DFT results

According to rev-vdW-DF2//r²SCAN+rVV10, the reaction O-H* + Hf(NMe2)4 → O-Hf(NMe2)3* + HNMe2 (Hf(NMe2)4 = tetrakis(dimethylamido)hafnium) at a full inhibitor layer of pyrrole (bound by pyrrole + OH* → C4H4N* + H2O; 3.3 per nm²), less one molecule per cell, on amorphous HfO2 with 6.7 OH/nm² (lateral cell area: 1.19 nm²) (remark: not checked against measurements; one patch of a glass that a learned potential made; the top may be a constrained point on the way into the layer) has a transition-state energy (relative to the separated reactants) of -0.66 eV and an activation barrier (from the adsorbed state) of 0.25 eV.

According to r²SCAN+rVV10, the reaction [C2H6N]* + RuCpEt(CO)2 → [C2H6N]Ru(C5H5)Et(CO)* + CO (RuCpEt(CO)2 = dicarbonyl(cyclopentadienyl)(ethyl)ruthenium) at a full inhibitor layer of bis(dimethylamino)dimethylsilane (bound by SiMe2(NMe2)2 → SiC4H12N* + C2H6N*; 1.1 per nm²) on TiN(100) (clean surface) (lateral cell area: 1.78 nm²) (remark: not checked against measurements; an unconfirmed saddle; its electronic state is in doubt) has a transition-state energy (relative to the separated reactants) of 1.67 eV and an activation barrier (from the adsorbed state) of 2.50 eV.

At the r²SCAN+rVV10 level, the reaction HfCp(NMe2)3 → C11H22HfN3* + H* (by C-H scission; HfCp(NMe2)3 = (cyclopentadienyl)tris(dimethylamido)hafnium) at a full inhibitor layer of isopropanol (bound by iPrOH → C3H7O* + ½ H2; 3.4 per nm²) on bare Cu(111) (1.48 nm² cell) (remark: not checked against measurements; the inhibitors move aside, over an unknown barrier) shows a transition-state energy (relative to the separated reactants) of 0.52 eV, an activation barrier (from the adsorbed state) of 1.18 eV and a shift of the transition-state energy by the inhibitor (inhibited less uninhibited surface, each at its best site) of 1.16 eV.

According to r²SCAN+rVV10, the reaction HfI4 → HfI3* + I* at a full inhibitor layer of butanethiol (bound by BuSH → C4H9S* + ½ H2; 6.1 per nm²), less one molecule per cell, on clean W(110) (lateral cell area: 1.48 nm²) (remark: not checked against measurements; the inhibitors move aside, over an unknown barrier; the reference layer relaxed to a lower form; the top may be a constrained point on the way into the layer) has a transition-state energy (relative to the separated reactants) of 1.44 eV and a shift of the transition-state energy by the inhibitor (inhibited less uninhibited surface, each at its best site) of 6.63 eV.

According to r²SCAN+rVV10, the reaction [C8H17O3P]H* + Ru(EtCp)2 → [C8H17O3P]Ru(EtCp)* + EtCpH (Ru(EtCp)2 = bis(ethylcyclopentadienyl)ruthenium) at a full inhibitor layer of octylphosphonic acid (bound by OctPO3H2 + OH* → PC8H18O3* + H2O; 4.1 per nm²) on amorphous SiO2 with 4.1 OH/nm² (lateral cell area: 1.45 nm²) (remark: not checked against measurements; from a constrained structure, not a true saddle; one patch of a glass that a learned potential made; the slab has a lower form) has a transition-state energy (relative to the separated reactants) of 5.19 eV and an activation barrier (from the adsorbed state) of 5.82 eV.

At the r²SCAN+rVV10 level, the reaction Cu(dmap)2 → Cu(dmap)* + dmap* (Cu(dmap)2 = bis(1-dimethylamino-2-propoxo)copper) on clean Ru(0001) (lateral cell area: 1.57 nm²) (remark: this method missed its lab check on barriers; a higher saddle may lie on the way) shows a transition-state energy (relative to the separated reactants) of -3.28 eV.

According to r²SCAN+rVV10, the reaction O-[C3H9Si]* + WOCl4 → O-WCl4(O[C3H9Si])* at a full inhibitor layer of (dimethylamino)trimethylsilane (bound by SiMe3(NMe2) + H* → SiC3H9* + C2H7N; 2.7 per nm²) on amorphous Al2O3 with 7.2 OH per nm² (1.11 nm² cell) (remark: not checked against measurements; one patch of a glass that a learned potential made; the slab has a lower form) has a transition-state energy (relative to the separated reactants) of 0.81 eV, an activation barrier (from the adsorbed state) of 1.51 eV and a reaction energy (from the separated reactants to the adsorbed products) of -0.92 eV.

According to rev-vdW-DF2//r²SCAN+rVV10, the reaction O-H* + Ru(tmm)(CO)3 → O-Ru(CO)3(tmm·H)* (Ru(tmm)(CO)3 = tricarbonyl(trimethylenemethane)ruthenium) at a full inhibitor layer of pyridine (bound by pyridine → pyridine*; 1.9 per nm²) on amorphous RuO2 film on Ru(0001) bearing 3.8 OH/nm² (model of the native oxide on Ru) (lateral cell area: 1.57 nm²) (remark: not checked against measurements; its electronic state is in doubt; one patch of a glass that a learned potential made; the reference layer relaxed to a lower form) has a transition-state energy (relative to the separated reactants) of 0.62 eV, an activation barrier (from the adsorbed state) of 1.53 eV, a shift of the transition-state energy by the inhibitor (inhibited less uninhibited surface, each at its best site) of 0.52 eV and a reaction energy (from the separated reactants to the adsorbed products) of -0.48 eV.